PBEsol gives an Au-for-Pd substitution (4-fold site) in Pd₂Si (palladium silicide) in P31m, #157 (1 in 18) an energy of substitution of 1.10 eV.
HSE06 predicts that the (101) facet of Hf₅Fe₄Pd in P4/mmm, #123 (6.0 Å film) has a vacuum work function of 3.83 eV.
PBEsol predicts that the (11-20) surface of CrWCN in P3m1 (7.0 Å film) has a γ_surf of 3.30 J/m2.
PBEsol predicts that Cu2ZnSiO4 in C2/m has an enthalpy of formation of -1.50 eV/atom.
r2SCAN predicts that the (112̄0) facet of Ge₃SeTe₂ in P3m1, #156 (10.2 Å film) has a γ_surf of 0.33 J/m2.
PBEsol predicts that a Hf-for-Mo substitution (site 1 of 5) in TaWMo₅ in I4mm, #107 (1 in 25) has a DOS within ~0.4 eV of EF of 0.520 states/eV per atom.
MS2 gives ordered Cd₀.₂₅Mg₀.₅Hg₀.₂₅S₀.₇₅Se₀.₂₅ in Amm2, #38 an atomic volume of 24.9 A^3/atom.
PET-OMat-S (machine-learned potential) predicts that Pt4Sn3GeSe4 in P1 has a polycrystalline transverse sound velocity of 2.223 km s⁻¹ and a Debye temperature from elastic constants of 268.3 K.
HSE06 gives SrCaScAgTe4 in P2/m a bulk modulus B0 of 45 GPa.
PET-OMat-S (machine-learned potential) gives Sr₂RhAuC in P4/mmm, #123 a Hill shear modulus of 28.50 GPa, a VRH Young's modulus of 73.94 GPa, an elastic constant C11 of 98.69 GPa, an elastic constant C12 of 19.17 GPa, an elastic constant C13 of 25.61 GPa and an elastic constant C33 of 261.7 GPa.
r2SCAN gives an isolated sheet of W₂SnTe₃SSe₂ an average nearest-neighbor distance of 2.594 Å, a z_max − z_min of the atomic positions of 4.044 Å, a lattice constant a of 3.414 Å, a lattice parameter b of 19.60 Å, a mean nearest-neighbour (NN) distance of sulfur for a coordination number of 3 of 2.550 Å and a mean nearest-neighbour (NN) distance of tellurium for a coordination number of 3 of 2.865 Å.
optB88-vdW gives a Lu-for-Ta substitution (site 2 of 2) in 4Hb-tantalum diselenide in P6₃/mmc, #194 (1 in 12) a DOS within ~0.4 eV of EF of 0.530 states/eV per atom.